N12 gives a 2D sheet of YFBr2 (space group P63/mmc, #194) (3 ML) an electron affinity of 3.40 eV.
LAK predicts that the (101) surface of SrBe2P2 (space group I4/mmm) (10.5 Å film) has an electron affinity of 3.73 eV.
HISS gives the (010) surface of Ga2BP3 (space group Cm) (10.9 Å film) an electron affinity of 4.71 eV.
DFT (LDA) gives the (10-10) surface of CsInBr3 (space group R-3) (4.7 Å film) an electron affinity of 3.54 eV.
DFT-PBEsol predicts that the (100) face of AlCd2AgO4 (space group I-42m, #121) (12.6 Å thin film) has an electron affinity of 6.62 eV.
DFT-HSE06 gives the (100) face of NiCo2TiSi2 (space group Pmn21, #31) (3.6 Å thin film) an electron affinity of 3.65 eV.
DFT-r2SCAN gives a sheet of MnPt2Se6 (space group C2/m) (2 layers) an electron affinity of 5.04 eV.
DFT-r2SCAN predicts that the (100) face of TlAuS2 (space group P4/mbm, #127) (14.8 Å thin film) has an electron affinity of 5.00 eV.
HISS predicts that the (11-20) face of Ti3MgO6 (space group R-3, #148) (10.3 Å thin film) has an electron affinity of 3.34 eV.
DFT-PBEsol gives the (001) surface of BaAgInP2 (space group C2/m) (9.1 Å film) an electron affinity of 2.61 eV.
HISS predicts that a selenium dopant on a sulfur site (site 1 of 3) in a sheet of AlInS3 (substitution level 1/24) has an electron affinity of 4.29 eV.
HISS gives the (100) face of Fr2AsOF5 (space group I4mm, #107) (6.4 Å thin film) an electron affinity of 1.47 eV.
rVV10 predicts that a 2D sheet of Sn2HfS3Se3 has an electron affinity of 5.61 eV.
DFT (LDA) predicts that the (101) face of tetragonal TlS (space group I4/mcm, #140) (7.7 Å thin film) has an electron affinity of 4.04 eV.
DFT-HSE06 predicts that the (111) face of ReRb2I6 (space group Fm-3m, #225) (19.4 Å thin film) (remark: not the ground state) has an electron affinity of 3.96 eV.
LAK gives a 2D sheet of RhPoBr an electron affinity of 3.78 eV.